{"compound": "indium gallium oxide (amorphous, 1 In per 1 Ga)", "system": "Ga atom (bonded to 4 O; 2.35 Å from the defect) at interstitial H (charge -1; as a hydroxyl; nearest metals Ga at 2.3 Å, Ga at 2.6 Å, In at 2.6 Å, Ga at 2.7 Å and In at 2.7 Å)", "method": "r2SCAN", "remark": "not checked against measurements; a learned potential made the glass; metals trap two of the electrons, and in HSE06 such forms are almost never as stable as charge +1; includes a lasting rearrangement of the glass; without the cell's charged background, about 0.2 eV higher per unit of positive charge; with the core hole its sign may differ", "initial-state Ga 1s binding-energy shift (relative to its element's mean in the defect-free film) [eV]": 0.42, "initial-state Ga 1s binding-energy shift (relative to the same atom without the defect) [eV]": 0.35}
{"compound": "gaseous CoF(CO)3", "system": "name: tricarbonylfluorocobalt", "method": "CCSD(T)//ωB97X-D3(BJ)", "remark": "not checked against measurements; a ground state's spin is unsure", "vertical ionization energy [eV]": 8.87, "vertical electron affinity [eV]": 0.98}
{"compound": "amorphous mixed oxide of indium, gallium and zinc in the atomic proportions 3:2:1", "system": "O atom (bonded to 2 In and 1 Ga; 3.92 Å from the defect) at an O vacancy holding one H (charge -1; as H on metal; the missing O was bonded to 1 In, 1 Ga and 2 Zn; nearest metals Ga at 1.8 Å, Zn at 1.8 Å, In at 2.4 Å, Zn at 2.4 Å and Ga at 2.6 Å)", "method": "r2SCAN", "remark": "not checked against measurements; a learned potential made the glass; it may ionize in a larger cell; metals trap two of the electrons, and in HSE06 such forms are almost never as stable as charge +1; without the cell's charged background, about 0.2 eV higher per unit of positive charge; with the core hole its sign may differ", "initial-state O 1s binding-energy shift (relative to its element's mean in the defect-free film) [eV]": -0.06, "initial-state O 1s binding-energy shift (relative to the same atom without the defect) [eV]": 0.00}
{"compound": "Ge(110) surface with each topmost Ge atom bonded to one H atom", "system": "etch step (*Ge)(*GeH)2Ge• + BCl3(g) → (*Ge)(*GeH)2GeCl + BCl2(g) (the dangling bond taking Cl from BCl3), 1.36 nm² cell", "method": "HSE06-D3(BJ)//r2SCAN+rVV10 with a ωB97M-V cluster correction", "remark": "not checked against measurements", "adsorption energy before reaction (negative if bound) [eV]": -0.39, "reaction energy (from the separated reactants to the separated products) [eV]": 1.38}
{"compound": "rhombohedral perovskite LaAlO3", "system": "Ti on the Al site", "method": "DD-RSH-CAM", "distance from the Ti atom to its nearest neighbour, O (charge +1) [Å]": 1.92, "displacement of the Ti atom from the lattice site (charge +1) [Å]": 0.00, "distance from the Ti atom to its nearest neighbour, O (charge 0) [Å]": 1.98, "displacement of the Ti atom from the lattice site (charge 0) [Å]": 0.00, "distance from the Ti atom to its nearest neighbour, O (charge -1) [Å]": 2.04, "displacement of the Ti atom from the lattice site (charge -1) [Å]": 0.00}
{"compound": "MoCl5 adsorbed on a free monolayer of WS2", "system": "coverage 0.72 per nm², intact", "method": "r2SCAN+rVV10", "remark": "the gap nearly closes, so it's sensitive to the cell and method", "shortest nonbonded distance from adsorbate Cl to surface S [Å]": 3.50, "largest change in Mo-Cl bond length on adsorption [Å]": 0.015}
{"compound": "fluorine at the Σ7 (321)[-111] symmetric tilt grain boundary in fcc copper", "system": "one solute atom per 0.96 nm²", "method": "PBEsol", "remark": "only its sign in r2SCAN was checked against measurements", "Rice-Wang change in the work of separation per solute atom (negative if embrittling) (solute at its most stable site on either fracture surface) [eV]": -1.83}
{"compound": "magnesium and hafnium co-doped zinc blende AlN, 12.5 at.% Mg and 12.5 at.% Hf on the cation sublattice", "system": "stress-free, one quasi-random Al36Mg6Hf6N48 cell", "method": "r2SCAN+rVV10", "remark": "not checked against measurements", "energy relative to the wurtzite phase [meV per formula unit]": 114.2}
{"compound": "single layer of SnS-type PbGeSSe with Ge and S in the upper sublayer and Pb and Se in the lower sublayer", "system": "uniform polarization reversal at fixed lattice, at the transition state", "method": "r2SCAN+rVV10", "remark": "not checked against measurements", "Pb-S distance (Pb with 5 neighbors) [Å]": 2.62, "shortest Pb-Se distance (Pb with 5 neighbors) [Å]": 2.98, "longest Pb-Se distance (Pb with 5 neighbors) [Å]": 3.08, "Ge-Se distance (Ge with 5 neighbors) [Å]": 2.48, "shortest Ge-S distance (Ge with 5 neighbors) [Å]": 2.66, "longest Ge-S distance (Ge with 5 neighbors) [Å]": 3.45}
{"compound": "amorphous In-Ga-Zn oxide (In:Ga:Zn = 3:1:1)", "system": "O atom (bonded to 2 In, 1 Ga and 1 Zn; 2.73 Å from the defect) at an O vacancy (charge +2; the missing O was bonded to 3 In; nearest metals In at 2.4 Å, In at 2.5 Å, In at 3.0 Å, Zn at 3.1 Å and In at 3.2 Å)", "method": "r2SCAN", "remark": "not checked against measurements; a learned potential made the glass; without the cell's charged background, about 0.2 eV higher per unit of positive charge; with the core hole its sign may differ", "initial-state O 1s binding-energy shift (relative to its element's mean in the defect-free film) [eV]": -0.02, "initial-state O 1s binding-energy shift (relative to the same atom without the defect) [eV]": 0.06}
{"compound": "amorphous In-Zn oxide (In:Zn = 1:5)", "system": "Zn atom (bonded to 5 O; to 4 O without the defect; 3.75 Å from the defect) at interstitial H (charge -1; as H on metal; nearest metals Zn at 1.7 Å, Zn at 1.7 Å, Zn at 1.7 Å, Zn at 3.3 Å and Zn at 3.4 Å)", "method": "HSE06 on r2SCAN geometries", "remark": "such values missed their lab check; a learned potential made the glass; usually not the lowest form at this charge", "quadrupole coupling C_Q of ⁶⁷Zn [MHz]": 19.0}
{"compound": "P63mc GaN containing 2.7×10²¹ cm⁻³ of Sn_N substitutional defects (6.25% of N sites)", "system": "periodic array of neutral dopants, at the undoped r2SCAN lattice, no spin-orbit coupling", "method": "HSE06 on r2SCAN geometries", "remark": "not checked against measurements", "theoretical mean energy of the third-lowest majority-spin impurity band in the gap (above the valence band edge) [eV]": 2.44, "theoretical bottom of the third-lowest majority-spin impurity band in the gap (above the valence band edge) [eV]": 1.59, "theoretical top of the third-lowest majority-spin impurity band in the gap (above the valence band edge) [eV]": 3.11, "filling of the third-lowest majority-spin impurity band in the gap [%]": 94, "share on Sn of the third-lowest majority-spin impurity band in the gap [%]": 37, "share on Sn's neighbors of the third-lowest majority-spin impurity band in the gap [%]": 26}
{"compound": "an extra Ir atom in borosilicate glass with four B to 15 Si", "system": "mean over cells' lowest sites", "method": "DD-PBE0 on r2SCAN geometries", "remark": "not checked against measurements; the glass is a bond-switching model", "transition level above valence band (+3/+2) [eV]": 1.55, "transition level above valence band (+2/+1) [eV]": 4.06, "transition level above valence band (+1/0) [eV]": 5.19, "transition level above valence band (0/-1) [eV]": 7.52}
{"compound": "the aqueous oxidation of the Ge-Si bond of Ge(OH)-Si at a corner of a ten-atom cage cut from silicon and capped with H, as on a (111) face, with Si elsewhere (a cluster model of SiGe) by HO2⁻", "system": "3 further explicit waters, etchant at 1 mol/L, multistep oxidation", "method": "ωB97M-V/C-PCM//B3LYP-D4", "remark": "this method missed its lab check", "Gibbs energy of the reactant complex relative to the separated reactants (25 °C) [kJ/mol]": 3.5, "Gibbs energy of the first transition state relative to the separated reactants (Si-O forms, 25 °C) [kJ/mol]": 24.7, "Gibbs energy of the intermediate relative to the separated reactants (with the bond whole, 25 °C) [kJ/mol]": -15.9, "Gibbs energy of the second transition state relative to the separated reactants (Ge-O forms, Ge-Si breaks and O-O breaks, 25 °C) [kJ/mol]": 12.6, "Gibbs energy of the product complex relative to the separated reactants (25 °C) [kJ/mol]": -418.3}
{"compound": "Li-doped CdTe (F-43m, 9.0×10²⁰ cm⁻³, 6.25% of Cd sites substituted)", "system": "periodic array of neutral dopants, at the undoped r2SCAN+rVV10 lattice, no spin-orbit coupling", "method": "r2SCAN", "remark": "the same calculation in HSE06 missed its lab check", "theoretical change in the band gap (undoped host with as many holes in jellium) [eV]": 0.028, "rise of the absorption edge (undoped host with as many holes in jellium) [eV]": 0.413, "optical effective mass (undoped host with as many holes in jellium) [m_e]": 0.644, "unscreened plasma energy (undoped host with as many holes in jellium) [eV]": 1.39}
{"compound": "CaF2", "space_group": "Fm-3m, No. 225", "system": "Ag interstitial defect, in the lowest form on its migration path", "method": "HSE06", "remark": "depends on the cell's size; not checked against measurements", "relaxation volume (charge +1, Fermi level at the valence band top) [Å³]": 17.6, "relaxation volume (charge +1, Fermi level at the conduction band bottom) [Å³]": 29.8}